Computed values

* rhombohedral ordered Ta0.5Nb1.5P3O12 in R3: DFT (r2SCAN) opposite-spin valence band edge below the VBM 3.60 eV, fully spin-polarised energy range at the bottom of the conduction band 0.31 eV
* tetragonal Rb2NbCl6 in I4/mmm: r2SCAN+rVV10 volume per atom 27 Å^3/atom
* C10H15AuClOP in P-1: hybrid DFT (HSE06) calculated minimum direct energy gap 4.68 eV, calculated E_g (with SOC) 4.52 eV, calculated direct band gap with SOC 4.60 eV
* monoclinic BaSnO3 (barium stannate) in P21/c: DFT (r2SCAN) shear modulus G 50.8 GPa, elastic modulus 132 GPa, transverse contraction ratio 0.29, volumetric mass density 6.67 g/cm^3, bulk modulus under hydrostatic loading 105 GPa, universal anisotropy factor A_U 0.72 [observed: BaSnO3 (Pm-3m): Young's modulus = 244 GPa (ceramic, 298 K, 95% dense), density = 7.24 g/cm³; BaSnO3 (cubic, Pm-3m): shear modulus = 99.9 GPa (ceramic), Poisson's ratio = 0.22 (ceramic), bulk modulus = 146 GPa (ceramic)]
* hexagonal LaMn6Sn4Ge2 in P6/mmm: DFT (r2SCAN) density of states at the Fermi level with spin-orbit coupling 0.64 per eV per atom
* V3Ni6Al in P21/m: DFT (r2SCAN) volume per atom 11 Å^3/atom
* hexagonal Zn4In2O7 in P63/mmc: DFT (r2SCAN) stiffness coefficient c11 232 GPa, stiffness coefficient c12 152 GPa, stiffness coefficient c13 94.7 GPa, stiffness coefficient c33 223 GPa, stiffness coefficient c44 45.7 GPa
* monoclinic Am(BF4)2 in C2/m: DFT (r2SCAN) m_e* at 2° from c 0.58 m0, m_e*[010] 0.77 m0, electron effective mass m* along a direction tilted 2° from the reciprocal axis a* 0.85 m0
* monoclinic SrCo2(PO4)2·2H2O in C2/m: r2SCAN+U average atomic basin volume of strontium from Bader analysis 17.2 Å3, average atomic basin volume of cobalt from Bader analysis 9.0 Å3, average atomic basin volume of hydrogen from Bader analysis 1.4 Å3, average atomic basin volume of phosphorus from Bader analysis 2.8 Å3, average atomic basin volume of oxygen from Bader analysis 13.8 Å3
* Fe3Ni12Zn in P4/mmm: DFT (r2SCAN) μ_0M_s 1.14 T, spin polarization at the Fermi level -40 %
* tetragonal CeCoSiN in P4/nmm: DFT (r2SCAN) E_form -1.2 eV/atom
* monoclinic Rb2NaNpF6 in C2/m: r2SCAN+U magnetization M 0.4 μB per atom
* monoclinic Y3AuAl3 in C2/m: DFT (r2SCAN) volume per atom 23 Å^3/atom
* triclinic C16H38I2N4O2 in P-1: r2SCAN+rVV10 calculated direct band gap with SOC 3.78 eV
* trigonal CuAsF6 (copper(I) hexafluoroarsenate) in P-31c: DFT (r2SCAN) valence-band hole effective mass within the ab plane 25 m0, hole effective mass along [001] 7.5 m0
* Al3CrS6 in R3: DFT (r2SCAN) mean Bader charge on aluminum atoms 2.37 e, mean Bader charge on chromium atoms 1.41 e, mean Bader charge on sulfur atoms -1.42 e